Calculated properties

compound & symmetry & case & method & mean NN distance [Å] & z$_{max}$ − z$_{min}$ of the slab's atomic positions [Å] & shortest interatomic distance [Å] \\
\hline
Al$_2$Zn & P$\bar{3}$m1 & (10$\bar{1}$0) surface plane, 14.5 Å film & DFT (PBEsol) & 2.704 & 13.86 & 2.660 \\